interstitial oxygen in low-density amorphous InGaZnO4 (4.75 g/cm³), charge -1, with O bonded to Zn at 2.08 Å, In at 2.20 Å, In at 2.21 Å, In at 2.38 Å / r2SCAN (remark: a learned potential made the glass; a lower form of another sort isn't counted) / Bader charge of that O: -1.13 e